Computed values

Task: estimate the MACE-MPA-0 (machine-learned potential) result for the (110) surface of half-Heusler TiIrAs (F-43m) (8.3 Å film).
Answer: E_surf 1.65 J m-2

Q: What does PET-OMAD-S (machine-learned potential) give for monoclinic GeS4Sc5Se (C2/m)?
A: The transverse sound velocity v_t of the polycrystalline aggregate is 3.597 km/s and the θ_D from the mean sound velocity is 440.1 K.

Q: What does r2SCAN give for tetragonal CdCu2GeS4 (I-42m)?
A: The harmonic mean of the directional hole effective masses is 0.361 m₀ and the median photon energy hν for optical transitions is 4.834 eV.

Task: estimate the r2SCAN result for Hf_Ti in tetragonal NbSnTi2 (P4/mmm) (site fraction 1/16).
Answer: substitution energy E_sub 0.26 eV

Task: estimate the PBEsol result for the (100) surface of tetragonal AlRu4Ti3 (I4/mmm) (film thickness 4.3 Å).
Answer: electronic density of states near the Fermi level (within about 0.2 eV) 0.891 states/eV per atom

Q: What does optB88-vdW give for the (110) surface of tetragonal CLa5S4 (I4/m) (film thickness 6.4 Å)?
A: The electronic density of states near the Fermi level (within about 0.2 eV) is 0.525 states/eV per atom.

Q: What does PET-OMat-S (machine-learned potential) give for cubic AgMgP (F-43m)?
A: The minimum optical phonon frequency ω_min at the Γ point (imaginary modes negative) is 123.2 1/cm.

Task: estimate the LDA result for rhombohedral MgRh4Sb2Y (R-3m) (remark: doubtful: it includes the strain energy of another functional's geometry).
Answer: enthalpy of formation -0.57 eV atom⁻¹

Q: What does PBEsol give for a (11-20) film of SrPtAs (about 11 Å thick (on the ordered crystal's own axes), with Na for the outermost Sr)?
A: The mean nearest-neighbour (NN) spacing is 2.622 Å, the vertical height h between the lowest and highest atoms is 8.597 Å and the separation between a replacement atom and the closest atom in the rest of the thin film is 3.140 Å.

Q: What does r2SCAN+rVV10 give for O_S (site 1 of 3) in trigonal InS6Ti3 (P-3m1) (site fraction 1/24)?
A: The substitution energy E_sub is -1.93 eV.

Q: What does PET-OMAD-S (machine-learned potential) give for Ba2ZnSi2SO6 (P1) (far pair)?
A: The defect–defect interaction energy (negative if attractive) is 0.485 eV.

Q: What does WC give for the (100) surface of tetragonal RhSnSr (P4/nmm) (film thickness 9.0 Å)?
A: The electron work function is 3.12 eV.